DFT results

## In3NaP2Te2 (P-4m2), biaxial ε∥ = -1%, (001) plane
hybrid DFT (HSE06) results
lowest zone-center optical phonon frequency (negative if imaginary): 26.78 cm⁻¹